Li5MnPt6 (Immm), on the lattice of Mg5MnPt6 by r2SCAN => DOS within ~0.4 eV of EF 0.457 states/eV per atom, spin polarisation near the Fermi level 13.79 %, maximum local spin moment 4.104 Bohr magnetons
Ge3Bi2Te6 (R3m), at 0.5 GPa by rev-vdW-DF2 (remark: doubtful: the average over energy may be far from the value at the Fermi level itself, and can even change the other way) => DOS within ~0.4 eV of EF 0.256 states/eV per atom
HfZrTi2As2 (Cmmm) by SCAN => DOS within ~0.4 eV of EF 0.539 states/eV per atom
Ti2O3 (Ia-3), on the lattice of Mn2O3 by PBEsol => DOS within ~0.4 eV of EF 0.714 states/eV per atom, spin polarisation near the Fermi level 40.74 %, Hill-averaged shear modulus GH 60.85 GPa, Young's modulus (Voigt–Reuss–Hill average) 167.0 GPa, elastic stiffness constant C11 294.3 GPa, elastic stiffness constant C12 180.0 GPa [measured: unstrained Ti2O3 (R-3c): shear modulus 94.5 GPa]
AuRuNiSi3 (Pm) by PBEsol => DOS within ~0.4 eV of EF 0.329 states/eV per atom
Y4Hf2As5P (Cm), +1.2% uniaxial strain along [010] by r2SCAN => DOS within ~0.4 eV of EF 0.267 states/eV per atom, E_strain 1.438 meV/atom, applied uniaxial stress (σ > 0 for tension) 1.733 GPa
HfTaNbWSi2 (Ama2) by HSE06 => DOS within ~0.4 eV of EF 0.470 states/eV per atom
Hf2MoTiO8 (C222) by PBEsol => DOS within ~0.4 eV of EF 0.297 states/eV per atom, spin polarisation near the Fermi level 70.22 %, maximum local spin moment 1.279 Bohr magnetons
TaNb6Co6 (R-3m), under biaxial strain of +1.5% in the (10-10) plane by r2SCAN => DOS within ~0.4 eV of EF 1.047 states/eV per atom, E_strain 8.089 meV/atom, ⟨σ∥⟩ (tension positive) 6.139 GPa
TiSn3S4Se4 (Pm) by SCAN+rVV10 => DOS within ~0.4 eV of EF 0.213 states/eV per atom
TaCu6Al5 (Cmmm), +0.8% biaxial strain in the (001) plane by PBEsol => DOS within ~0.4 eV of EF 0.397 states/eV per atom, E_strain 0.520 meV/atom, ⟨σ∥⟩ (tension positive) 0.587 GPa
Pt10CuNi (P2/m) by HSE06 => DOS within ~0.4 eV of EF 0.619 states/eV per atom, spin polarisation near the Fermi level 1.75 %, maximum local spin moment 1.525 Bohr magnetons